Computed values

A Te_Se center in MgAl₂Se₄ (I4̄2m, no. 121) (1 in every 20 substituted) was studied in hybrid DFT (HSE06), where its calculated maximum gap around the Fermi energy equals 2.790 eV and its calculated gap between the highest occupied and lowest unoccupied levels equals 2.790 eV.
A Pd_Cu center in infinite-layer CaCuO₂ (1 in every 8 substituted) was studied in DFT (r2SCAN), where its unit cell dimension a equals 3.855 Å, its c-axis length equals 3.163 Å, its average distance from the dopant site to its 4 nearest neighbors equals 2.000 Å and its per-atom volume change ΔV/V0 equals 1.098 %.
The (11-20) surface of CsScCdBr6 (P312) (14.0 Å film) was studied in DFT (PBEsol), where its electron affinity (EA) equals 4.05 eV.
Within WC, an As_S center (site 2 of 3) in ordered CdS₀.₆Te₀.₄ (Cm, no. 8) (1 in every 9 substituted) (remark: doubtful) is found to have a cell spin magnetic moment of 0.232 Bohr magnetons and a maximum spin magnetic moment on a single atom of 0.034 Bohr magnetons.
Within BEEF-vdW, CePdIn4 (Cmcm) is found to have a net spin moment of 0.18 μ_B/atom.
A Te_Se center (next to 2 Pb and 3 Sn) in PbSnSSe (Cm, no. 8) (1 in every 6 substituted) was studied in DD-PBE0+SOC, where its calculated maximum gap around the Fermi energy equals 0.828 eV and its calculated gap between the highest occupied and lowest unoccupied levels equals 0.828 eV.
The (100) surface of AgCu₆ (Immm, no. 71) (film thickness 3.9 Å) was studied in DFT (PBEsol), where its surface energy per unit area equals 1.75 J/m².
Within B3LYP, an As_S center (next to 3 Ba and 3 Ca) in Ba₂CaS₃ (P3̄m1, no. 164) (1 in every 12 substituted) is found to have a calculated gap between the highest occupied and lowest unoccupied levels of 1.372 eV, a cell spin magnetic moment of 1 Bohr magnetons and a maximum spin magnetic moment on a single atom of 0.339 Bohr magnetons.
RbInP (C2/m, no. 12) was studied in hybrid DFT (HSE06), where its calculated maximum gap around the Fermi energy equals 1.119 eV and its calculated gap between the highest occupied and lowest unoccupied levels equals 1.119 eV.
A Baᵢ[0] center in Ba₈SrPt₄ (P1̄, no. 2) (26 atoms per supercell) was studied in DFT (r2SCAN), where its displacement d_max of the most displaced host atom equals 2.143 Å.
Within PBEsol+SOC, the (001) surface of PuSb (Fm-3m) (9.2 Å film) is found to have an electronic density of states near the Fermi level (within about 0.2 eV) of 3.697 states/eV per atom, a maximum spin magnetic moment on a single atom of 4.704 Bohr magnetons and a maximum absolute local orbital moment of 3.034 Bohr magnetons.
Within DFT (r2SCAN), a V_Ir[0] center in IrCo₂Ni₃Si₆ (Pmm2, no. 25) (pure-element reservoirs, 48-atom supercell) is found to have a formation energy of 1.67 eV.
The (010) surface of Ir2NiCu2Al5 (Amm2) (6.3 Å film) was studied in DFT (PBEsol), where its calculated band gap equals 0.00 eV.
A Liᵢ[0] center in Cs₂ZrBr₅I (I4mm, no. 107) (pure-element reservoirs, 36-atom supercell) was studied in DFT (r2SCAN), where its formation energy equals -0.72 eV.
Within DFT (r2SCAN), an Irᵢ[0] center in Sr₂IrCu₃Ga₄ (P4̄m2, no. 115) (30 atoms per supercell) is found to have an electronic density of states near the Fermi level (within about 0.4 eV) of 0.428 states/eV per atom.
Within r2SCAN+D3(BJ), the (100) surface of In₂GaAs₃ (Cmc2₁, no. 36) (film thickness 12.3 Å) is found to have a VBM depth below vacuum of 5.15 eV.